At the PBEsol level, the (010) surface plane of Si2 Ti1 Zr1 (P2$_{1}$/m) (thickness t = 5.5 Å) shows a density of states within about 0.2 eV of the Fermi level of 0.545 states/eV per atom.